Calculated properties

When the N_O–Sc_Hf pair in baddeleyite-type hafnium oxide (charge +1, spin 1/2, on the O site with 3 Hf at a mean 2.08 Å, about C1 symmetry, nucleus: Hf with 6 O at 2.05 to 2.24 Å and 1 N at 2.22 Å, 2.22 Å from the atom with the most spin) is calculated with DD-PBE0 on HSE06 geometries, the net spin on the atom (in its Voronoi cell) is -0.004 electrons.
We ran r²SCAN on HSE06 geometries on the Al_Si–Hf_Si pair in alpha-quartz silica (charge 0, spin 1/2, about C1 symmetry, nucleus: Si with 4 O at 1.60 to 1.62 Å, 4.75 Å from the atom with the most spin) (remark: HSE06, which gave the structure, may spread the hole too far) and found that its net spin on the atom (in its Voronoi cell) is 0.000 electrons.